First-principles data

| formula | symmetry | system | method | remark | vacuum work function [eV] |
|---|---|---|---|---|---|
| (110)-oriented tetragonal Hf2FeCu surface | P4/mmm, tetragonal | 6.6 Å thin film | r²SCAN | doubtful | 4.13 |
| Mg4Ir2GeSi | P-6m2 | (11-20) surface, 6.3 Å film | HSE | - | 4.11 |
| (110)-oriented tetragonal FeCoPt surface | I4mm, tetragonal | 5.7 Å thin film | HSEsol | doubtful: the cells may be in different spin or electronic states, so their differences needn't come from the stated change | 4.91 |
| LaRhP | I41md | (110) surface, 4.3 Å film | GGA-PBEsol | - | 2.99 |
| (110)-oriented tetragonal Co5Ga4Al surface | P4/mmm, tetragonal | 6.0 Å thin film | HSEsol | - | 4.82 |
| (10-10)-oriented hexagonal ZrIrP surface | P-62m, hexagonal | 16.6 Å thin film | r²SCAN | - | 3.25 |
| monoclinic TaPtSe2Te2 | Pm, monoclinic | two-dimensional structure, 1-layer | r2SCAN+D3(BJ) | doubtful | 4.43 |
| (10-10)-oriented trigonal LaAg3Sb2 surface | P-3m1, trigonal | 4.0 Å thin film | HSE | doubtful | 3.95 |
| Sr4In2Ga | R-3m | (10-11) surface, 14.3 Å film | HSEsol | - | 2.86 |
| (10-10)-oriented rhombohedral Mg5Bi surface | R32, rhombohedral | 4.8 Å thin film | HSE03 | - | 3.57 |
| (010)-oriented monoclinic Sc6GeS5 surface | C2/m, monoclinic | 16.5 Å thin film | TM | - | 2.99 |
| (100)-oriented tetragonal ScCoFeGe2 surface | I-4m2, tetragonal | 5.8 Å thin film | GGA-PBEsol | - | 4.28 |
| (100)-oriented tetragonal ScTi2PtN surface | I4/mcm, tetragonal | 5.7 Å thin film | GAM | - | 3.07 |
| (10-10)-oriented trigonal ZrTiN2 surface | P-3m1, trigonal | 6.3 Å thin film | DFT-LDA | - | 4.08 |
| (010)-oriented monoclinic Au3GaSn surface | P21/m, monoclinic | 8.4 Å thin film | HSE | - | 4.63 |
| HfNi6Ge6 | P6/mmm | (10-11) surface, 11.4 Å film | r²SCAN | - | 4.81 |